{"formula": "Nb4Pt", "sg": "C2/m", "xc": "r2SCAN meta-GGA", "formation energy [eV/atom]": -0.26}
{"formula": "ScIn3S6", "sg": "R3", "xc": "HSE06 hybrid DFT", "formation energy [eV/atom]": -1.00}